First-principles data

Compound; Space group; Case; Theory; Result; measured
rhombohedral Sc₃InN₄; R3̄m; uniaxial [0001] strain of +2.4%, laterally clamped; DFT-PBEsol; calculated smallest direct gap 1.487 eV; -
α-silicon nitride; -; (0001) biaxial strain, ε = +1%; DFT-PBE; mean electron effective mass 0.73 m_e; Si3N4 (amorphous): electron mass = 0.5 m_e (film, approximate value)